Simulation summary

transition-state theory on HSE06-D3(BJ)//r2SCAN+rVV10 with a ωB97M-V cluster correction run on α-cristobalite SiO2(101) with 4.9 single Si-OH groups per nm², reaction O-MoCl4* + SiH4 → O-MoHCl3* + SiH3Cl (ligand swap with a co-reactant; following O-H* + MoCl5 → O-MoCl4* + HCl; the grafted Mo is bonded to one O of the surface), 1.63 nm² cell (remark: not checked against measurements) finished: log10 of the rate of crossing the barrier in s⁻¹ (from the gas at 1 Torr, per free site, 100 °C) = -5.1, log10 of the rate of crossing the barrier in s⁻¹ (from the gas at 1 Torr, per free site, 200 °C) = -3.5, log10 of the rate of crossing the barrier in s⁻¹ (from the gas at 1 Torr, per free site, 300 °C) = -2.5, log10 of the rate of crossing the barrier in s⁻¹ (from the gas at 1 Torr, per free site, 400 °C) = -1.7, log10 of the rate constant of crossing the barrier in s⁻¹ (from the adsorbed state, 100 °C) = 3.2
transition-state theory on ωB97M-V//r2SCAN+rVV10 with a CCSD(T) cluster correction run on Si(100)-(2×1) passivated with one Cl per dimer atom (two per dimer), etch step (*O)2(*SiCl)SiCl + HCl(g) → (*O)2SiCl2 + *SiHCl (HCl breaking the Si-Si dimer bond; O inserted in two of its back bonds), 1.18 nm² cell (remark: r2SCAN+rVV10 missed its lab check on barriers) finished: log10 of the rate of crossing the barrier in s⁻¹ (from the gas at 1 Torr, per free site, 25 °C) = -29.8, log10 of the rate of crossing the barrier in s⁻¹ (from the gas at 1 Torr, per free site, 250 °C) = -15.8, log10 of the rate of crossing the barrier in s⁻¹ (from the gas at 1 Torr, per free site, 600 °C) = -8.2, log10 of the rate constant of crossing the barrier in s⁻¹ (from the adsorbed state, 25 °C) = -22.9
transition-state theory on RPBE//r2SCAN+rVV10 run on clean Ge(3 ML)/Si(001)-(2×1), reaction Ge2H6(g) → GeH3* + GeH3* (dissociative adsorption; the two halves go to facing atoms of two dimer rows) at whichever two nearby dimer atoms give the lowest path (bare Ge and bare Ge), 2.36 nm² cell (remark: r2SCAN+rVV10 missed its lab check on barriers) finished: log10 of the rate of crossing the barrier in s⁻¹ (from the gas at 1 Torr, per free site, 400 °C) = -7.2, log10 of the rate of crossing the barrier in s⁻¹ (from the gas at 1 Torr, per free site, 600 °C) = -5.1, log10 of the rate of crossing the barrier in s⁻¹ (from the gas at 1 Torr, per free site, 800 °C) = -3.8, log10 of the rate of crossing the barrier in s⁻¹ (from the gas at 1 Torr, per free site, 1000 °C) = -2.9